Formula; Functional; Remark; Diffusion activation energy along [1-10], including any defect formation [eV]; Diffusion activation energy along [11-2], including any defect formation [eV]; Activation energy difference relative to bulk diffusion, along the easiest direction [eV]; E_a,gb(min) − E_a,bulk + ΔE_seg [eV]
diffusive transport of fluorine along the Σ3[1-10](111) symmetric tilt GB in rhodium (fcc); PBEsol; the same calculation in r2SCAN missed its lab check; 2.45; 2.45; -0.02; -0.19